1. (111) surface of silicon with one H atop every top-layer Si atom, etch step I(g) → I (on the site's own Ge), with the surface's Ge-I parted (the first reaction of I• near the Ge-Si back bond of (*Si)GeI3), cell area 1.15 nm²: transition-state theory on HSE06-D3(BJ)//r2SCAN+rVV10 (remark: this method missed its lab check on barriers; a barrierless path may exist; another bond may react more easily; its electronic state is in doubt; semilocal DFT tends to lower or remove radicals' barriers) lg(k/s⁻¹) at 25 °C, reactant already adsorbed -3.9, lg(k/s⁻¹) at 250 °C, reactant already adsorbed 3.2, lg(k/s⁻¹) at 600 °C, reactant already adsorbed 6.9
2. monoclinic HfO2 in P21/c, F on O's site next to interstitial H, charge +1, spin 1/2, on the O site with 3 Hf at a mean 2.08 Å, about C1 symmetry, nucleus: Hf with 7 O at 2.10 to 2.23 Å and 1 H at 2.34 Å, with the most spin: PBEsol on HSE06 geometries (remark: this charge is never the stable one) spin-up minus spin-down electron count in the atom's Voronoi cell 0.234 electrons
3. (110) MgF2, reaction Mg* + 2 F* + 2 H2(g) → Mg vacancy + MgH2(g) + 2 HF(g) at a top Mg atom (originally bonded to 5 F), cell area 1.58 nm²: HSE06-D3(BJ)//r2SCAN+rVV10 (remark: r2SCAN+rVV10 missed its lab check on which materials etch) overall reaction energy per removed atom 9.11 eV
4. coincidence interface of Rh(111) with N-terminated TiN(111), coincidence-site match of 16:13 surface cells, θ = 13.9°, TiN strain -0.4%, -0.4%: RPBE (remark: the same calculation in r2SCAN missed its lab check; an idealized interface) adhesion work 1.33 J/m^2
5. AlFI2* ⟶ AlI2* + F* at the Al-terminated (110) facet of γ-phase TiAl: r2SCAN+rVV10//rev-vdW-DF2 (remark: this method puts whole depositions too far uphill; the slab's lower magnetic state isn't used) energy of reaction with all species adsorbed separately 0.40 eV
6. 5-atom aluminum cluster on the (110) surface of tungsten, lowest total energy among the structures sampled, no cluster-surface reaction: GGA-PBEsol (remark: the same calculation in r2SCAN+rVV10 missed its lab check) binding energy per atom relative to isolated adatoms (positive = bound) 0.35 eV, reaction energy for cluster(N) → cluster(N−1) + isolated adatom, all adsorbed 0.40 eV, energy per atom relative to the bulk metal -0.78 eV, cohesive energy per atom of the adsorbed cluster, including its bonding to the surface, vs. free atoms (positive = bound) 4.59 eV, energy required to break up into separate 3- and 2-atom clusters on the surface 0.59 eV
7. free-standing 1T-HfSe2 ML with OH in place of one Se atom: dielectric-dependent range-separated hybrid r2SCAN (remark: depends on the cell's size; one charge is never the lowest in HSE06 (negative U); such values missed their lab check) (-/0) charge transition level above the VBM 1.27 eV, (-/0) charge transition level below the CBM 0.78 eV, defect level ε(0/-1) with respect to the vacuum level -5.22 eV
8. gas-phase reaction e + SiF2(SH) → SH⁺ + SiF2 + 2e: r2SCAN-D4//ωB97X-D3(BJ) (remark: not checked against measurements) thermochemical reaction threshold ΔE(0 K) 12.45 eV